First-principles data

Rh₃Zn₂In₂ (C2/m) by r²SCAN -> ρλ along the worst axis 18.2 ×10⁻¹⁶ Ω m²
CrCoAs₂ (Pmn2₁) by r²SCAN -> ρλ along the worst axis 25.8 ×10⁻¹⁶ Ω m², degree of transport spin polarisation 43 %
BaScGa₂ (P4/mmm) by r²SCAN -> ρλ along the worst axis 27.4 ×10⁻¹⁶ Ω m²
PdIrO₄ (I4₁md) by r²SCAN -> ρλ along the worst axis 25.5 ×10⁻¹⁶ Ω m²
YZrIn₂ (Pmmm) by r²SCAN -> ρλ along the worst axis 32.9 ×10⁻¹⁶ Ω m²
BaMg₆Ga₂ (P4/mmm) by r²SCAN -> ρλ along the worst axis 17.0 ×10⁻¹⁶ Ω m²
CeCrB4 (Pbam) by r²SCAN -> ρλ along the worst axis 46.1 ×10⁻¹⁶ Ω m²
Sc₃WFe₈ (R3m) by r²SCAN -> ρλ along the worst axis 26.5 ×10⁻¹⁶ Ω m², degree of transport spin polarisation -13 %
Ba2YSe3 (C2/m) by r2SCAN+rVV10 -> ρλ along the worst axis 34.0 ×10⁻¹⁶ Ω m²
Ru5Zn2B4 (Pbam) by r²SCAN -> ρλ along the worst axis 26.3 ×10⁻¹⁶ Ω m²
K₂TlCeSe₄ (P2/m) by r2SCAN+rVV10 -> ρλ along the worst axis 386 ×10⁻¹⁶ Ω m², degree of transport spin polarisation -26 %
Sr₂Pt₄GeAs₃ (P4̄m2) by r²SCAN -> ρλ along the worst axis 31.3 ×10⁻¹⁶ Ω m²
MgHf₆In (P4/mmm) by r²SCAN -> ρλ along the worst axis 20.0 ×10⁻¹⁶ Ω m²
TaPd₉Sb₂ (P4/mmm) by r²SCAN -> ρλ along the worst axis 25.2 ×10⁻¹⁶ Ω m²
CaCuAu (P6̄m2) by r²SCAN -> ρλ along the worst axis 19.4 ×10⁻¹⁶ Ω m²
Sc₂VGaN (P4/mmm) by r²SCAN -> ρλ along the worst axis 23.6 ×10⁻¹⁶ Ω m²
CuGa₂SeS₃ (P1) by r²SCAN -> ρλ along the worst axis 51.9 ×10⁻¹⁶ Ω m², degree of transport spin polarisation -76 %
NiPd₃Ge₂ (Ibam) by r²SCAN -> ρλ along the worst axis 37.7 ×10⁻¹⁶ Ω m²
ZrNiGa₅ (P4/mmm) by r²SCAN -> ρλ along the worst axis 19.5 ×10⁻¹⁶ Ω m²
SrGaSb (Pnma) by r2SCAN+rVV10 -> ρλ along the worst axis 564 ×10⁻¹⁶ Ω m²
MgPtAu₄ (C2/c) by r²SCAN -> ρλ along the worst axis 14.6 ×10⁻¹⁶ Ω m²
MgPt₂Au (I4/mmm) by r²SCAN -> ρλ along the worst axis 11.1 ×10⁻¹⁶ Ω m²
Hf₂Fe₂Ge₂C (C2/m) by r²SCAN -> ρλ along the worst axis 37.8 ×10⁻¹⁶ Ω m²
PaCo2Ir (P4/mmm) by r²SCAN -> ρλ along the worst axis 12.4 ×10⁻¹⁶ Ω m², degree of transport spin polarisation -26 %